Calculated properties

Formula; Space group; System; Theory; Remark; Formation energy from the elements [eV per atom]
ordered Mo0.5W0.5GeSi; P4mm; m/n superlattice, m = 2, n = 2; DFT-LDA; -; -0.30
ZrHfCN; P3m1; -; GGA-PBE; -; -1.21
W3Ta; R-3m; -; WC; doubtful: it includes the strain energy of another functional's geometry; -0.08
InTe; -; nanosheet; PET-OMat-S+D3(BJ) (machine-learned potential); -; -0.21